Crystal	Symmetry	System	Method	Remark	Density of states within about 0.4 eV of the Fermi energy [states/eV per atom]
As₄Cu₁₂PS₁₅	Cm	-	PBEsol	-	0.281
h-ditungsten trinitride	-	-	rVV10	-	0.405
Mg₄Pd₃	R3̄	-	LDA	doubtful	0.390
Ga₈Pd₄Y	I4/mmm	-	MN12-SX	-	0.276
Al₆CoSi₂	P31m	In-on-Si substitution, 1 of 12 replaced	PBEsol	-	0.269
La2ScRh4Ge3	C222	-	r2SCAN+D3(BJ)	-	0.573
B₄HfIr₃	P6₃/m	-	HSE06	-	0.201
AlFeMnRu	R3m	neutral vacancy on the Mn sublattice, 32 atoms per supercell	PBEsol	doubtful: the average over energy may be far from the value at the Fermi level itself, and can even change the other way	0.850
Ge₃Mo₁₂Pt	Pmmm	neutral vacancy on the Mo sublattice (site 3 of 5), 32 atoms per supercell	r2SCAN+rVV10+SOC	-	0.634
Ir3Ga2Al	P4/mmm	-	HSE06	doubtful: the average over energy may be far from the value at the Fermi level itself, and can even change the other way	0.259
MoRuV₆	P4/mmm	-	HSE06	-	0.807
ε-Fe2N-type ditungsten carbide	-	-	r2SCAN+D3(BJ)-ATM	-	0.525